[rev-vdW-DF2] α-cristobalite SiO2(101) with 4.9 single silanols per nm², band of the torsion of OH bonded to Ta (mixed with the Ta-O stretch of OH bonded to Ta; the higher in wavenumber of 2 such; one mode per cell) at the reacting site before the step Ta-O-H* + HfCl4 → Ta-O-HfCl3* + HCl (earlier: TaCl5 binds at O-H and loses Cl as HCl, then H2O replaces the grafted group's Cl with OH, releasing HCl (four times)), 1.6 nm² cell (remark: not checked against measurements; less sure, as it couples to atoms that were held): infrared intensity (per cell, field normal to the surface) = 19 km/mol